| compound | space group | theory | bulk modulus [GPa] |
|---|---|---|---|
| In8W(PF6)7F6 | P-1, No. 2 | r²SCAN | 14 |